DFT results

Formula, System, Method, Remark, Harmonic wavenumber [cm-1]
α-cristobalite SiO2(101) with 4.9 single silanols per nm², "band of the C-H stretch of CH3 bonded to C (mixed with the antisymmetric C-H stretch of CH2 bonded to C and Zn; one mode per cell) at the reacting site after the step Hf-O-H* + ZnEt2 → Hf-O-ZnEt* + C2H6 (earlier: HfCl4 binds at O-H and loses Cl as HCl, then H2O replaces the grafted group's Cl with OH, releasing HCl (three times)), 1.6 nm² cell", DFT (PBEsol), such values missed their lab check in r2SCAN+rVV10; another conformer than in r2SCAN+rVV10; the product may have lower forms, 3002